Calculated properties

gaseous OsI2, name: osmium diiodide
functional: binary-encounter-Bethe (BEB) theory on G0W0 levels//ωB97X-D3(BJ)
remark: not checked against measurements
maximum total electron-impact ionization cross section: 17.1 Å²
electron energy at the ionization cross section maximum: 56 eV

anatase TiO2 (I41/amd), Fe on Ti's site, net spin 4 μB at charge 0 and 5 μB at charge -1
functional: HISS
remark: such values missed their lab check
vertical transition energy for radiative electron capture, initial charge state 0: 1.90 eV
E_opt (vertical), electron photoionization to the conduction band from charge -1: 4.37 eV

α-Al2O3 (R-3c, #167), Al-site C complexed with Al-site Mg, charge -1, spin 1/2, about C1 symmetry, nucleus: Al with 6 O at 1.82 to 2.12 Å, 3.18 Å from the atom with the most spin
functional: HSE06
remark: the isotropic part lacks core polarization
²⁷Al isotropic hyperfine coupling constant: 21.4 MHz
²⁷Al anisotropic hyperfine constant b (A∥ = a + 2b): 1.92 MHz

surface reaction Al(CH3CH(CH2)CH3)2(CH2CHCH2)* → Al(CH3CH(CH2)CH3)2* + CH2CHCH2* on Ni2Al3(10-11) with Al termination
functional: r2SCAN+rVV10//rev-vdW-DF2
remark: this method puts whole depositions too far uphill
energy change of the surface reaction, each species adsorbed on its own: -0.53 eV